Computed values

PBE+D3(BJ) predicts that BiTaS4 in P-6m2 has a formation energy of -0.47 eV atom⁻¹.
GGA-PBEsol gives hexagonal Mn4GaAlC2 in #187 (remark: doubtful) a formation energy of -0.23 eV atom⁻¹.